Simulation summary

r2SCAN predicts that Mn2TiO6 (space group P-31m) (plane: (0 0 1), along: 1 0 0) has a τ_ideal of 30.0 GPa and a shear strain corresponding to the ideal shear strength of 30 %. PBEsol predicts that Cr₅B₂P (space group I4/mcm) (plane: (0 0 1), along: 1 0 0) has a τ_ideal of 31.4 GPa and a shear strain corresponding to the ideal shear strength of 28 %.